YNiZn11 in P-1, neutral Zn vacancy (next to 2 Ni and 8 Zn), 26-atom cell | HSE | D(E) averaged from about 0.4 eV below to about 0.4 eV above EF 0.327 states/eV per atom
TaMo3Se6Te2 in P-6m2, In substituting for Mo (site 2 of 2), 11.1% In | r²SCAN | D(E) averaged from about 0.4 eV below to about 0.4 eV above EF 0.411 states/eV per atom
TaTi3Si2Ge2 in Pmm2, Ta-site Mo, 1 out of 4 | GGA-PBEsol | D(E) averaged from about 0.4 eV below to about 0.4 eV above EF 0.590 states/eV per atom
TaNbGe in Pnma, Ge-site As, 1 out of 8 | HISS | D(E) averaged from about 0.4 eV below to about 0.4 eV above EF 0.293 states/eV per atom
Ba2Ag4SnGe3 in P-4m2, neutral Ge interstitial, 30-atom cell | r²SCAN | D(E) averaged from about 0.4 eV below to about 0.4 eV above EF 0.386 states/eV per atom
La6Rh10Pt2Ga3As9 in C2, two dopants in close proximity | HSE | D(E) averaged from about 0.4 eV below to about 0.4 eV above EF 0.451 states/eV per atom
Na2NbF6 in P42/mnm, Nb-site vanadium, 1 out of 4 | HSE | D(E) averaged from about 0.4 eV below to about 0.4 eV above EF 0.176 states/eV per atom | spin polarisation near the Fermi level 100 % | net spin magnetisation per cell 4 μB | largest local magnetic moment (spin contribution) 1.627 μB
Ca2AgAl7 in P4mm, neutral Ag vacancy, 40-atom cell | r²SCAN | D(E) averaged from about 0.4 eV below to about 0.4 eV above EF 0.253 states/eV per atom
VNb2TaO8 in Imm2 | GGA-PBEsol (remark: not the ground state) | D(E) averaged from about 0.4 eV below to about 0.4 eV above EF 0.480 states/eV per atom | spin polarisation near the Fermi level 21.63 % | largest local magnetic moment (spin contribution) 1.614 μB
La2Ir3ZnGe4 in C222, neutral Ir vacancy (5-fold site), 30-atom supercell | GGA-PBEsol | D(E) averaged from about 0.4 eV below to about 0.4 eV above EF 0.546 states/eV per atom
C40 tantalum disilicide in P6422 | mBEEF | D(E) averaged from about 0.4 eV below to about 0.4 eV above EF 0.281 states/eV per atom
SrLaIr2Ga2 in P-3m1 | SCAN+rVV10 | D(E) averaged from about 0.4 eV below to about 0.4 eV above EF 0.557 states/eV per atom
Zr3Ni2Si4 in C2/m, neutral Si vacancy (3-fold site), 27-atom supercell | r²SCAN | D(E) averaged from about 0.4 eV below to about 0.4 eV above EF 0.476 states/eV per atom
Au5AgSb in P4/mmm, neutral Au vacancy (10-fold site), 28-atom supercell | r2SCAN+rVV10 | D(E) averaged from about 0.4 eV below to about 0.4 eV above EF 0.347 states/eV per atom
TiPtS4 in I41md | r²SCAN | D(E) averaged from about 0.4 eV below to about 0.4 eV above EF 0.450 states/eV per atom
La2NiS in Cmcm, neutral S self-interstitial, 32-atom supercell | HSE03 | D(E) averaged from about 0.4 eV below to about 0.4 eV above EF 0.557 states/eV per atom